compound & symmetry & system & functional & remark & result \\
\hline
tetragonal GeP & No. 107 & neutral germanium vacancy, 32-atom simulation cell & HISS & - & density of electronic states g(E) within roughly 0.4 eV on either side of the Fermi level 0.201 states/eV per atom \\
AlCa$_2$Zn$_7$ & No. 115 & - & SCAN+rVV10 & - & density of electronic states g(E) within roughly 0.4 eV on either side of the Fermi level 0.421 states/eV per atom \\
C$_4$NOZr$_6$ & No. 12 & - & HISS & - & density of electronic states g(E) within roughly 0.4 eV on either side of the Fermi level 0.199 states/eV per atom; mixing energy relative to Zr$_6$C$_5$O and Zr$_6$N$_5$O in the C2/m structure -27.56 meV atom⁻¹ \\
Al$_9$Ti$_2$W & No. 69 & - & DFT-LDA & - & density of electronic states g(E) within roughly 0.4 eV on either side of the Fermi level 0.294 states/eV per atom; mixing energy relative to TiAl$_3$ and WAl$_3$ in the I4/mmm structure -38.72 meV atom⁻¹ \\
Mo$_2$NbSi$_6$ & No. 21 & vanadium incorporated on the molybdenum sublattice, 1/8 substitution & DFT (PBEsol) & doubtful: the average over energy may be far from the value at the Fermi level itself, and can even change the other way & density of electronic states g(E) within roughly 0.4 eV on either side of the Fermi level 0.303 states/eV per atom \\
AlInPSb & No. 156 & bismuth incorporated on the antimony sublattice, dopant: Bi, 25% & DFT (PBEsol) & - & density of electronic states g(E) within roughly 0.4 eV on either side of the Fermi level 0.176 states/eV per atom \\
InRhSrZn & No. 160 & neutral rhodium antisite on the indium site, 32-atom simulation cell & r²SCAN+SOC & doubtful: the average over energy may be far from the value at the Fermi level itself, and can even change the other way & density of electronic states g(E) within roughly 0.4 eV on either side of the Fermi level 0.560 states/eV per atom \\
Sc6O5 & C2/m & neutral O vacancy (site 2 of 3), 33-atom cell & r2SCAN meta-GGA & - & density of electronic states g(E) within roughly 0.4 eV on either side of the Fermi level 0.516 states/eV per atom \\
AsS$_2$SeSn$_4$ & No. 10 & iodine incorporated on the sulfur sublattice (site 1 of 2), 1/8 substitution & OFR2 & - & density of electronic states g(E) within roughly 0.4 eV on either side of the Fermi level 0.314 states/eV per atom \\
Fe$_2$NbO$_9$Sr$_3$ & No. 164 & neutral niobium antisite on the strontium site (site 2 of 2), 45-atom simulation cell & DFT (PBEsol) & - & density of electronic states g(E) within roughly 0.4 eV on either side of the Fermi level 0.238 states/eV per atom; spin polarization near the Fermi level -88.29 %; M$_{tot}$ per cell 18 μ_B; maximum local spin moment 3.337 μ_B \\
Al$_5$Co$_5$Ni$_2$ & No. 5 & neutral cobalt antisite on the aluminum site (next to 8 Al, 2 Co and 2 Ni), 36-atom simulation cell & r2SCAN meta-GGA & - & density of electronic states g(E) within roughly 0.4 eV on either side of the Fermi level 0.728 states/eV per atom; spin polarization near the Fermi level -52.36 %; M$_{tot}$ per cell 25 μ_B; maximum local spin moment 1.828 μ_B \\
Ca3Cu4Ga4 & I-43m & - & r2SCAN meta-GGA & - & density of electronic states g(E) within roughly 0.4 eV on either side of the Fermi level 0.418 states/eV per atom \\
CaGe$_2$Pt$_4$ & No. 136 & neutral interstitial hydrogen atom, 28-atom simulation cell & GAM & - & density of electronic states g(E) within roughly 0.4 eV on either side of the Fermi level 0.405 states/eV per atom \\
Au$_5$In$_6$Sb$_4$ & No. 1 & - & r2SCAN meta-GGA & - & density of electronic states g(E) within roughly 0.4 eV on either side of the Fermi level 0.359 states/eV per atom \\
AlCo$_8$Ir$_4$TaTi$_2$ & No. 42 & - & r2SCAN meta-GGA & - & density of electronic states g(E) within roughly 0.4 eV on either side of the Fermi level 0.806 states/eV per atom; spin polarization near the Fermi level -54.24 %; maximum local spin moment 1.546 μ_B \\
Ge$_7$Ir$_5$ & No. 107 & neutral germanium vacancy (5-fold site), 36-atom simulation cell & SG4 & - & density of electronic states g(E) within roughly 0.4 eV on either side of the Fermi level 0.367 states/eV per atom \\
S$_5$Se$_3$Sn$_2$V$_2$ & No. 6 & - & vdW-DF2 & - & density of electronic states g(E) within roughly 0.4 eV on either side of the Fermi level 0.537 states/eV per atom; spin polarization near the Fermi level 54.11 %; maximum local spin moment 0.981 μ_B \\
Br$_6$IrK$_2$ & No. 225 & - & r2SCAN meta-GGA & - & density of electronic states g(E) within roughly 0.4 eV on either side of the Fermi level 0.767 states/eV per atom \\
BaIrPtGa2 & P4/nmm & neutral Pt-on-Ir antisite, 30-atom cell & DFT (PBEsol) & - & density of electronic states g(E) within roughly 0.4 eV on either side of the Fermi level 0.443 states/eV per atom \\
Au$_6$Pd & No. 123 & cadmium incorporated on the gold sublattice (10-fold site), 1/24 substitution & MGGAC & - & density of electronic states g(E) within roughly 0.4 eV on either side of the Fermi level 0.267 states/eV per atom \\
Ge$_2$Si$_5$Sn & No. 156 & neutral interstitial germanium, 48-atom simulation cell & DFT-LDA & - & density of electronic states g(E) within roughly 0.4 eV on either side of the Fermi level 0.223 states/eV per atom \\
CuNi$_2$Ti & No. 59 & niobium incorporated on the titanium sublattice, 1/8 substitution & DFT (PBEsol) & - & density of electronic states g(E) within roughly 0.4 eV on either side of the Fermi level 0.554 states/eV per atom \\
Au3AgSn3 & R-3 & - & r²SCAN+SOC & - & density of electronic states g(E) within roughly 0.4 eV on either side of the Fermi level 0.339 states/eV per atom \\
NiPd$_2$Sc$_3$Sn$_3$ & No. 157 & antimony incorporated on the tin sublattice, 1/9 substitution & HSEsol & - & density of electronic states g(E) within roughly 0.4 eV on either side of the Fermi level 0.273 states/eV per atom \\
GaSc$_2$Zn & No. 123 & - & SOGGA & - & density of electronic states g(E) within roughly 0.4 eV on either side of the Fermi level 0.654 states/eV per atom \\
C$_4$MoNbSi$_2$ & No. 156 & aluminum incorporated on the molybdenum sublattice, 1/4 substitution & DFT-LDA & - & density of electronic states g(E) within roughly 0.4 eV on either side of the Fermi level 0.431 states/eV per atom \\
Ti3Pd5 & P4/mmm & Cd substituting for Ti (next to 9 Pd and 5 Ti), 8.33% Cd & optB88-vdW & - & density of electronic states g(E) within roughly 0.4 eV on either side of the Fermi level 0.704 states/eV per atom \\
CHf$_3$N$_3$Zr$_3$ & No. 8 & neutral nitrogen vacancy (site 1 of 3), 30-atom simulation cell & HSE06 hybrid DFT & - & density of electronic states g(E) within roughly 0.4 eV on either side of the Fermi level 0.373 states/eV per atom \\
PtNiCuAl3 & P3m1 & - & HSE06 hybrid DFT & - & density of electronic states g(E) within roughly 0.4 eV on either side of the Fermi level 0.213 states/eV per atom \\
Al$_2$As$_5$In$_3$ & No. 12 & neutral arsenic vacancy (site 2 of 3), 30-atom simulation cell & HSE06 hybrid DFT & - & density of electronic states g(E) within roughly 0.4 eV on either side of the Fermi level 0.255 states/eV per atom \\
NiV & No. 129 & silver incorporated on the nickel sublattice, 1/16 substitution & DFT (PBEsol) & - & density of electronic states g(E) within roughly 0.4 eV on either side of the Fermi level 0.985 states/eV per atom \\
RuCo2Al3 & P4/mmm & neutral Al vacancy (8-fold site), 24-atom cell & HSE06 hybrid DFT & - & density of electronic states g(E) within roughly 0.4 eV on either side of the Fermi level 0.318 states/eV per atom \\